formula; space group; theory; result
rhombohedral RbNa2AcBr6; R3, #146; r2SCAN; r2SCAN-calculated gap in the absence of spin-orbit effects 5.08 eV
rhombohedral Sc8GeP3Se4; R-3m, #166; r2SCAN; "Sc–P nearest-neighbor distance 2.63 Å; Sc–Ge nearest-neighbor distance 2.65 Å; Sc–Se nearest-neighbor distance 2.77 Å"
Ca2RhGe; Amm2; r2SCAN; "width of the energy range where the principal components of Re ε differ in sign 0.45 eV; average interband contribution to Im(ε) in the 800–2500 nm range 17"
trigonal RbAgAl2Cl8; P-3, #147; r2SCAN+rVV10; chlorine 3p band centre (filled states only, valence band top at zero) -2.47 eV
monoclinic Na5Mg2Tl4; P2/m, #10; r2SCAN; "CIELAB lightness L* 84; a* (CIELAB colour) 10; CIE 1976 b* coordinate 1; C* value in CIELAB color space 10"
monoclinic Zr2AuZn2; C2/m, #12; r2SCAN; "absorptive part of the interband relative permittivity at 0.5 eV 70; absorptive part of the interband relative permittivity at 0.75 eV 58; absorptive part of the interband relative permittivity at 1 eV 44; absorptive part of the interband relative permittivity at 1.25 eV 33; absorptive part of the interband relative permittivity at 1.5 eV 25; absorptive part of the interband relative permittivity at 2 eV 18"
triclinic C11H11AgN2O3S; P-1, #2; r2SCAN+rVV10; energy offset between the first and second valence bands 0.18 eV
Zr4TiTe8; R-3m; r2SCAN+rVV10; "number of 4d electrons per zirconium atom in filled states 3.0; occupied Zr 4d band center relative to the Fermi level -3.03 eV; number of 3d electrons per titanium atom in filled states 2.9; occupied Ti 3d band center relative to the Fermi level -1.89 eV; number of 5s electrons per tellurium atom in filled states 1.8; occupied Te 5s band center relative to the Fermi level -11.71 eV"